Calculated properties

- bare monoclinic HfO2(-111), surface O atom (bonded to 2 Hf, and to C of the adsorbate; 0.1 Å above the adsorbate-free surface's top heavy atom) beside reacted hexafluorobutadiene (split into C4F5 (on Hf and O) and F (on Hf)), coverage 0.76 per nm²: PBEsol ΔSCF on r2SCAN+rVV10 geometries (remark: its lab check passed, but had no case like this; other products may be lower) O 1s binding energy (referenced to the vacuum level of the adsorbate-free surface, calibrated to one measured line) 537.67 eV, E_B(O 1s) − E_B(substrate O 1s) 2.02 eV